Simulation summary

Compound & Space group & Method & Result \\
\hline
ordered P$_2$Se$_{0.25}$S$_{0.75}$ & Cm & vdW-DF3-opt2 & ΔH$_f$ -0.09 eV/atom \\
HfPb2GeO8 & Cmm2 & vdW-DF-cx & CBM effective mass 0.19 m₀ \\
ordered MgTe$_{0.5}$Se$_{0.5}$ & P4/mmm & DFT (PBEsol) & V/N 23.1 Å3/atom \\
AlPtZr & P6$_3$/mmc & EAM (force field) & lowest zone-centre optic mode frequency (negative when imaginary) 28.25 cm⁻¹ \\